{"formula": "gas-phase reaction IrO2 → Ir + O2", "xc": "CCSD(T)//PBE0-D3(BJ)", "remark": "the same calculation in ωB97M-V missed its lab check on main-group barriers; the saddle lies below the separated products; a large T1 diagnostic; the program warned about an electronic state", "ΔH‡_298 (single step) [kJ/mol]": 461.8}
{"formula": "gas-phase reaction InEt → InH + C2H4", "xc": "PBE0-D3(BJ)", "remark": "not checked against measurements; the saddle lies below the separated products", "ΔH^‡(298 K), single step [kJ/mol]": 99.0, "ΔS‡ (298 K, 1 bar), one step [J/(mol K)]": -12}
{"formula": "gas-phase reaction As(NHMe)3 → AsH(NHMe)2 + HN=CH2", "xc": "ωB97M-V//PBE0-D3(BJ)", "remark": "not checked against measurements", "ΔH^‡(298 K), single step [kJ/mol]": 225.9, "ΔG‡ (298 K, 1 bar), one step [kJ/mol]": 227, "ΔG‡ (500 K, 1 bar), one step [kJ/mol]": 227, "ΔG‡ (700 K, 1 bar), one step [kJ/mol]": 228}
{"formula": "gas-phase reaction Sc(OEt)3 + NH3 → Sc(NH2)(OEt)2 + EtOH", "xc": "r²SCAN-D4//PBE0-D3(BJ)", "remark": "not checked against measurements; the saddle lies below the separated products; the reactants first form a complex; the barrier from the reactants' complex may be much higher", "single-step enthalpy of the transition state relative to separated reactants at 298 K [kJ/mol]": -31.3}
{"formula": "the gas-phase abstraction AlH(CH3)2 + CH3 → AlH(CH2)(CH3) + CH4", "xc": "r²SCAN-D4//ωB97X-D3(BJ)", "remark": "the same calculation in ωB97M-V missed its lab check on activation energies", "ΔH‡ (298 K, doublet path, vs. separated reactants) [kJ/mol]": 30.1}
{"formula": "gas-phase reaction Zr(NMe2)3(OiPr) → Zr(NMe2)3(OH) + propene", "xc": "ωB97M(2)//PBE0-D3(BJ)", "remark": "not checked against measurements", "ΔH^‡(298 K), single step [kJ/mol]": 269.1}
{"formula": "gas-phase reaction between WOF₄ and H₂O yielding the addition product W(OH)₂F₄", "xc": "PW6B95-D3(BJ)//ωB97X-D3(BJ) (ωB97X-V for some structures)", "remark": "not checked against measurements", "298 K activation enthalpy for the singlet channel measured from the separated-reactant asymptote [kJ/mol]": 66.0}
{"formula": "gas-phase reaction TiCp(NMe2)3 → TiCpH(NMe2)2 + MeN=CH2", "xc": "r²SCAN-D4//PBE0-D3(BJ)", "remark": "not checked against measurements", "ΔH^‡(298 K), single step [kJ/mol]": 205.4}